First-principles data

We ran HSE06 on Ca15Bi32MgO64 (C2/m) and found that its calculated Eg is 2.9 eV. We ran r2SCAN on TlCu7Ga8O16 (P1) and found that its formation energy from the elements is -1.3 eV/atom. We ran PBEsol on orthorhombic In2IrSr (Cmcm, #63) and found that its magnetic moment is 0.0 μB per atom. When orthorhombic Sn16O31S (Fmm2, #42) is calculated with r2SCANh, the magnetic moment is 0.0 μB per atom.